First-principles data

[DFT (LDA)] SrPbHf2Si6O18 [P312] (remark: doubtful: it includes the strain energy of another functional's geometry): enthalpy of mixing ΔH_mix from the P-6c2 end members PbHfSi3O9 and SrHfSi3O9 = -0.158 meV atom⁻¹